| crystal | space group | theory | mean atomic volume [Å³ per atom] |
|---|---|---|---|
| In2AlP3 | Cc | r²SCAN+rVV10 | 23.6 |
| V7Ge | Pm-3 | r2SCAN | 13.3 |
| BaAgInSn2 | I4mm | r2SCAN | 28.7 |
| Ca6MoO8 | Fm-3m | r2SCAN | 14.1 |